Calculated properties

Compound & Space group & Case & Functional & Remark & Result \\
\hline
the gas-phase silylation SiH(CH3)3 + Si2H6 → CH3Si(CH3)2SiH3 + SiH4 & - & - & r2SCAN-D4//ωB97X-D3(BJ) & not checked against measurements & activation enthalpy at 298 K (from separated reactants, singlet path) 248.3 kJ/mol \\
amorphous mixed oxide of indium, gallium and zinc in the atomic proportions 2:1:1 & - & In atom (bonded to 5 O at 2.05 to 2.17 Å), sample 1, generated by quenching, no defect introduced & LAK on r2SCAN geometries & such values missed their lab check, which had only other elements; a learned potential made the glass & quadrupole coupling C_Q of ¹¹⁵In 250 MHz \\
Cu & Fm3̄m, no. 225 & Ru solute atom at the (100) surface, stepped (9 1̄ 1) surface without reconstruction, 11.4 Å terraces, steps parallel to [011], one step-edge Cu replaced by Ru every 7.6 Å along the step & PBEsol & converged only to about 0.04 eV & change in the work function from the clean surface's 0.11 eV \\
zinc substituting for aluminum near the interface of amorphous Al₂O₃ on amorphous InGaZn₄O₇ & - & distance to interface 1 = 0.4 Å, in a-InGaZn₄O₇, O coordination number 5 & r2SCAN & one site in one model; shallow levels aren't counted & stable charge with the Fermi level at the VBM of amorphous InGaZn4O7 0.00 e; stable charge with the Fermi level at the CBM of amorphous InGaZn4O7 -1 e \\
gaseous GaF2Br & - & name: bromodifluorogallium & binary-encounter-Bethe (BEB) theory on Hartree-Fock orbitals with an ωB97M-V threshold & not checked against measurements & peak total electron-impact ionization cross section 7.64 Å²; electron energy at the peak of the ionization cross section 91 eV \\
rutile-type TiO₂–HfO₂ superlattice with (100) interfaces & - & 3 and 3 cation planes in turn, stress-free, space group P2, the ideal rutile cell's axes, single domain at 0 K and fixed strain & PBEsol & the same calculation in r2SCAN+rVV10 missed its lab check; the cell is polar, so this may be a frozen ferroelectric's response; undoped rutile TiO2 comes out much too soft & permittivity between fields of ±1 MV/cm (normal to the layers) 37.8; polarization induced by 1 MV/cm (normal to the layers) 3.26 μC/cm²; energy density stored at 1 MV/cm (normal to the layers) 1.62 J/cm³ \\
180° ferroelectric domain wall parallel to (100) in the polar orthorhombic (Pca2_1) phase of Hf₀.₅Zr₀.₅O₂ & - & with the tetragonal pattern kept and the polar layers shifted by half a cell, cations ordered in planes that alternate along c, at -2% biaxial strain across the polar axis & HSE06 on r2SCAN+rVV10 geometries & not checked against measurements & calculated band gap (of a single domain, on the supercell's k-mesh) 5.64 eV; calculated band gap (with the walls, on the supercell's k-mesh) 5.58 eV; valence band edge relative to a single domain's 0.05 eV; conduction band edge relative to a single domain's -0.01 eV \\
parallel-aligned bilayer H-MoTe₂ during the sliding transition from AbA-BcB to AbA-CaC & - & layers pressed together at 8 GPa, registry given from bottom to top, anions as capital letters & optB86b-vdW & not checked against measurements; sensitive to the choice of valence shells & energy of a shear domain wall (Frenkel-Kontorova model) 1.847 eV/nm; energy of a tensile domain wall (Frenkel-Kontorova model) 2.959 eV/nm; width of a tensile domain wall (Frenkel-Kontorova model) 2.56 nm \\
F-43m GaAs containing 6.9×10²⁰ cm⁻³ of Se_As defects (3.12% of As sites) & - & neutral dopants on a regular lattice, r2SCAN cell of the dopant-free crystal & r2SCAN & not checked against measurements & change from spin-orbit coupling in the Fermi level's depth in the band (undoped host with as many electrons in rigid bands) -0.001 eV \\
substrate-free HfO₂ film with a thickness of 6 cation layers, cut parallel to the (001) plane of the polar Pca21 crystal & - & bulk polarization along c, 1×2 supercell (52 Å²) containing 1 Ca in place of Hf in the central layers and 1 O vacancy, with 2 OH⁻ bound to the positive termination and as many H⁺ to the negative & r2SCAN+rVV10 & not checked against measurements & mean effective coordination number of Ca 5.6; mean bond length of Ca 2.283 Å; mean Bader charge of Ca 1.58 e; shortest distance from Ca to O vacancy 1.98 Å; mean change in the bond vectors far from the dopants 0.10 Å \\
Ge DB (back bonds: 2 Ge, 1 O) + Cl near the SiO₂/Ge(001) interface & - & depth in Ge = 0.6 Å, relative to interface 1 & HSE06 & one site in one model; shallow levels aren't counted; a lower structure may be missing & stable charge across the gap of Ge 0.00 e \\
amorphous In-Ga-Zn oxide (In:Ga:Zn = 5:1:3) & - & In atom (bonded to 5 O at 2.03 to 2.24 Å), defect-free, quenched sample 3 & r2SCAN & such values missed their lab check, which had only other elements; a learned potential made the glass & quadrupole coupling C_Q of ¹¹⁵In -159 MHz; field-gradient asymmetry η 0.66 \\
a-InZnO (In:Zn = 1:5) & - & O atom (bonded to 4 Zn; 3.06 Å from the defect) at interstitial H (charge -1; as a hydroxyl; nearest metals Zn at 2.4 Å, Zn at 2.5 Å, Zn at 2.5 Å, Zn at 2.6 Å and Zn at 2.7 Å) & HSE06 on r2SCAN geometries & such values missed their lab check; a learned potential made the glass; metals trap two of the electrons, and in HSE06 such forms are almost never as stable as charge +1; includes a lasting rearrangement of the glass & quadrupole coupling C_Q of ¹⁷O 1.03 MHz \\
Sc-doped monoclinic Hf₀.₅Zr₀.₅O₂ (P21/c) with Sc on 6.25% of cation sites and charge-compensating vacancies on 1.56% of O sites & - & in-plane cell vectors of the polar phase's (111) plane scaled by 0% biaxial strain, own orientation of lowest energy, one special quasi-random Hf₁₅Zr₁₅Sc₂O₆₃ cell & HSE06 on r2SCAN+rVV10 geometries & not checked against measurements; the monoclinic phase is strongly distorted & calculated band gap (counting any defect levels) 5.36 eV \\
aqueous oxidation of the Si-Si bond of Si(OH)-Si across the dimer of a nine-atom cage cut from Si(100) and capped with H (a cluster model of silicon) by HO2⁻ & - & stepwise oxidation mechanism, 3 additional explicit waters, etchant concentration 1 mol/L & r2SCAN-D4/SMD//B3LYP-D4 & this method missed its lab check & Gibbs energy barrier at 25 °C (largest rise from the reactants or any minimum reached first) 37.9 kJ/mol; log10 of the Eyring rate per bond in s⁻¹ (25 °C, 1 mol/L of etchant) 6.1 \\
reaction Mo(N(CH3)2)4* + O* → Mo(CH3NCH2)(N(CH3)2)3* + OH* on Mo(111) & - & - & harmonic transition-state theory on optB88-vdW//rev-vdW-DF2 & the same calculation in rev-vdW-DF2 missed its lab check on barriers & log10 of the forward rate constant in s⁻¹ (200 °C, per site at unit coverages) 7.0; log10 of the forward rate constant in s⁻¹ (300 °C, per site at unit coverages) 8.0; log10 of the forward rate constant in s⁻¹ (400 °C, per site at unit coverages) 8.7; log10 of the backward rate constant in s⁻¹ (300 °C, per site at unit coverages) 5.2 \\
the aqueous conversion of [CoCl5(H2O)]²⁻ (octahedral, singlet) to [CoCl5(H2O)]²⁻ (octahedral, quintet) & - & - & LC-ωPBE-D3(BJ)/SMD//B3LYP-D4 with no outer waters & not checked against measurements; a closed shell was kept, though an open one is lower; a species may have a lower form & standard Gibbs energy change at 25 °C 13.7 kJ/mol \\
HfF₃(AsH₃) + F⁺ + 2e⁻ channel in the electron ionization of gas-phase HfF₄(AsH₃) & - & - & PBE0-D3(BJ)//ωB97X-D3(BJ) & not checked against measurements & thermochemical threshold energy at 0 K 24.22 eV \\
2×1-reconstructed clean Si(001) surface at −1.5% biaxial in-plane strain & - & reaction S (adatom) + Si (top layer) → S (top layer) + Si (adatom) (incorporation of an adatom), slab model with a 2.29 nm² lateral cell & rev-vdW-DF2//r2SCAN+rVV10 & not checked against measurements & incorporation energy (negative if favourable) 0.41 eV \\
hydroxylated (101) surface of α-cristobalite SiO₂, 4.9 OH nm⁻², all single silanols & - & reaction O-Hf(NEt2)3* + NH3 → O-Hf(NH2)(NEt2)2* + HNEt2 (co-reactant's ligand exchange; following O-H* + Hf(NEt2)4 → O-Hf(NEt2)3* + HNEt2; the grafted Hf is bonded to one O and one OH of the surface), slab model with a 1.63 nm² lateral cell & r2SCAN+rVV10 & - & length of the new Hf-N bond in the product 2.02 Å \\
gas-phase dissociation SnCp(OH)⁻ (rearranged) → SnCp⁻ (rearranged) + OH & - & - & ωB97M-V//ωB97X-D3(BJ) & not checked against measurements & dissociation energy at 0 K 3.75 eV \\
BaAl2Ge2 & I4/mmm & r2SCAN structure & r2SCAN with spin–orbit coupling + Boltzmann transport with a constant mean free path & not checked against measurements & transverse orbital magnetoresistance Δρ/ρ (averaged over three axes, with field times mean free path at 100 T nm) 2.8 %; transverse orbital magnetoresistance Δρ/ρ (averaged over three axes, with field times mean free path at 1000 T nm) 91 %; longitudinal orbital magnetoresistance Δρ/ρ (averaged over three axes, with field times mean free path at 100 T nm) 0.46 %; longitudinal orbital magnetoresistance Δρ/ρ (averaged over three axes, with field times mean free path at 1000 T nm) 9.6 % \\
amorphous InGaZnO4 & - & O atom (bonded to 1 In, 1 Ga and 1 Zn; 3.49 Å from the defect) at interstitial H (charge -1; as a hydroxyl; nearest metals Ga at 2.5 Å, Zn at 2.7 Å, In at 3.0 Å, In at 3.2 Å and Zn at 3.6 Å) & r2SCAN & not checked against measurements; a learned potential made the glass; metals trap two of the electrons, and in HSE06 such forms are almost never as stable as charge +1; includes a lasting rearrangement of the glass; without the cell's charged background, about 0.2 eV higher per unit of positive charge; with the core hole its sign may differ & initial-state O 1s binding-energy shift (relative to its element's mean in the defect-free film) -0.02 eV; initial-state O 1s binding-energy shift (relative to the same atom without the defect) -0.16 eV \\
electron attachment to an isolated In(NCO)₂ molecule with dissociation into neutral In(NCO) and the NCO⁻ anion & - & - & ωB97M-V//ωB97X-D3(BJ) & not checked against measurements & thermochemical threshold energy at 0 K -1.79 eV \\